* gas-phase negative ion formation via e⁻ + CHF2CHF → CHF2CH + F⁻, parent molecule: 1,2,2-trifluoroethyl radical: B2GP-PLYP-D3(BJ)//ωB97X-D3(BJ) (remark: not checked against measurements) thermochemical threshold at 0 K 1.78 eV
* gas-phase dissociative electron attachment e⁻ + Ti(NMe2)2(OH)2 → Ti(NMe2)(OH)2 + NMe2⁻: r2SCAN-D4//ωB97X-D3(BJ) (remark: not checked against measurements) thermochemical threshold at 0 K 2.69 eV
* gas-phase dissociative electron attachment e⁻ + MoO2(NMe2)2 → MoO2(NMe2)⁻ + NMe2: r2SCAN-D4//ωB97X-D3(BJ) (remark: not checked against measurements) thermochemical threshold at 0 K 1.95 eV
* ion-pair process e⁻ + FeF(CO) → [FeF]⁻ + [CO]⁺ + e⁻ (gas phase): r2SCAN-D4//ωB97X-D3(BJ) (remark: not checked against measurements) thermochemical threshold at 0 K 14.30 eV
* dissociative electron ionisation of isolated Cr(PF3) (products: Cr⁺, PF3, 2 e⁻): ωB97M-V//ωB97X-D3(BJ) (remark: not checked against measurements) thermochemical threshold at 0 K 6.75 eV
* the gas-phase dissociative ionization e⁻ + SiCl2I2 → SiClI2 + Cl⁺ + 2 e⁻: r2SCAN-D4//ωB97X-D3(BJ) (remark: not checked against measurements) thermochemical threshold at 0 K 17.29 eV
* reaction GeHF(g) + e⁻ → GeF⁻(g) + H(g): CCSD(T)//ωB97X-D3(BJ) (remark: not checked against measurements) thermochemical threshold at 0 K 1.87 eV
* the gas-phase dissociative ionization e⁻ + C5F10O → (CF3)2CFCO + CF3⁺ + 2 e⁻, parent molecule: perfluoro(3-methyl-2-butanone): PBE0-D3(BJ)//ωB97X-D3(BJ) thermochemical threshold at 0 K 12.35 eV
* SiH3⁻ formation through loss of neutral NC4H8 in DEA to gaseous SiH3(NC4H8), ligand: pyrrolidino: CCSD(T)//ωB97X-D3(BJ) (remark: not checked against measurements) thermochemical threshold at 0 K 2.42 eV
* gas-phase dissociative ionization e⁻ + HfCpBr3 → HfBr3⁺ + Cp + 2 e⁻: ωB97M-V//ωB97X-D3(BJ) (remark: not checked against measurements) thermochemical threshold at 0 K 12.20 eV
* gas-phase dissociative ionization e⁻ + Ta(iPr)Cl4 → Ta(iPr)Cl3 + Cl⁺ + 2 e⁻: B2GP-PLYP-D3(BJ)//ωB97X-D3(BJ) (remark: not checked against measurements) thermochemical threshold at 0 K 16.83 eV
* gas-phase dissociative ionization e⁻ + SiEt3Cl → SiEt2Cl + C2H5⁺ + 2 e⁻: ωB97M-V//ωB97X-D3(BJ) (remark: not checked against measurements) thermochemical threshold at 0 K 11.86 eV
* the gas-phase dissociative ionization e⁻ + SiH2 → SiH + H⁺ + 2 e⁻: PBE0-D3(BJ)//ωB97X-D3(BJ) (remark: not checked against measurements) thermochemical threshold at 0 K 16.72 eV
* the gas-phase dissociative electron attachment e⁻ + Ta(NtBu) → Ta⁻ + NtBu: r2SCAN-D4//ωB97X-D3(BJ) (remark: not checked against measurements; an atom's spin-orbit lowering may be too small) thermochemical threshold at 0 K 5.49 eV
* formation of the loosely bound complex SiCl(OH2)⁻ and a free Cl atom by DEA to SiCl2(OH2) in the gas phase: B2GP-PLYP-D3(BJ)//ωB97X-D3(BJ) (remark: not checked against measurements) thermochemical threshold at 0 K 3.25 eV
* the gas-phase dissociative electron attachment e⁻ + MgCp(NCO) → Mg(NCO) + Cp⁻: ωB97M-V//ωB97X-D3(BJ) (remark: not checked against measurements) thermochemical threshold at 0 K 1.87 eV